At the r²SCAN level, VWRu (space group P4/nmm) shows a reflectivity at 450 nm of 62 %, a reflectivity at 550 nm of 64 %, a reflectivity at 633 nm of 66 % and a reflectivity at 650 nm of 67 %. At the r²SCAN level, BaIn₂Ga₂ (space group I4/mmm) shows a reflectivity at 450 nm of 66 %, a reflectivity at 550 nm of 60 %, a reflectivity at 633 nm of 58 % and a reflectivity at 650 nm of 58 %. According to r²SCAN, Ta₅Al₃B (space group P6₃/mcm) has a reflectivity at 450 nm of 49 %, a reflectivity at 550 nm of 57 %, a reflectivity at 633 nm of 54 % and a reflectivity at 650 nm of 53 %. At the r²SCAN level, Sm₂InGe₂ (space group P4/mbm) shows a reflectivity at 450 nm of 53 %, a reflectivity at 550 nm of 52 %, a reflectivity at 633 nm of 57 % and a reflectivity at 650 nm of 57 %. According to r²SCAN, Ti3SiN (space group Cmcm) has a reflectivity at 450 nm of 45 %, a reflectivity at 550 nm of 48 %, a reflectivity at 633 nm of 52 % and a reflectivity at 650 nm of 53 %. At the r²SCAN level, HfCuB (space group Cmcm) shows a reflectivity at 450 nm of 45 %, a reflectivity at 550 nm of 46 %, a reflectivity at 633 nm of 49 % and a reflectivity at 650 nm of 49 %. At the r²SCAN level, TiNb₅Ru₁₀B₄ (space group P4/m) shows a reflectivity at 450 nm of 58 %, a reflectivity at 550 nm of 59 %, a reflectivity at 633 nm of 57 % and a reflectivity at 650 nm of 57 %. According to r²SCAN, Sr₂ZnIn₈ (space group P4/mmm) has a reflectivity at 450 nm of 76 %, a reflectivity at 550 nm of 77 %, a reflectivity at 633 nm of 80 % and a reflectivity at 650 nm of 80 %. According to r²SCAN, La₂HgC₂ (space group C2/c) has a reflectivity at 450 nm of 39 %, a reflectivity at 550 nm of 53 %, a reflectivity at 633 nm of 57 % and a reflectivity at 650 nm of 58 %. At the r²SCAN level, EuIr₄B₄ (space group P4₂/n) shows a reflectivity at 450 nm of 44 %, a reflectivity at 550 nm of 47 %, a reflectivity at 633 nm of 45 % and a reflectivity at 650 nm of 45 %. At the r²SCAN level, La₂RuIrB₂N₂ (space group P-4m2) shows a reflectivity at 450 nm of 35 %, a reflectivity at 550 nm of 40 %, a reflectivity at 633 nm of 51 % and a reflectivity at 650 nm of 51 %. According to r²SCAN, WRuAl (space group Cmcm) has a reflectivity at 450 nm of 53 %, a reflectivity at 550 nm of 52 %, a reflectivity at 633 nm of 47 % and a reflectivity at 650 nm of 47 %. At the r²SCAN level, Sc₆AsP₂S₃ (space group C2/m) shows a reflectivity at 450 nm of 31 %, a reflectivity at 550 nm of 26 %, a reflectivity at 633 nm of 22 % and a reflectivity at 650 nm of 21 %. At the r²SCAN level, MgIn₂Sn₅ (space group Imm2) shows a reflectivity at 450 nm of 85 %, a reflectivity at 550 nm of 86 %, a reflectivity at 633 nm of 87 % and a reflectivity at 650 nm of 87 %. According to r²SCAN, Ti₃MoC₃ (space group Cmcm) has a reflectivity at 450 nm of 46 %, a reflectivity at 550 nm of 48 %, a reflectivity at 633 nm of 50 % and a reflectivity at 650 nm of 50 %. At the r²SCAN+rVV10 level, Y2Au2Bi (space group P4/mbm) shows a reflectivity at 450 nm of 56 %, a reflectivity at 550 nm of 56 %, a reflectivity at 633 nm of 60 % and a reflectivity at 650 nm of 61 %.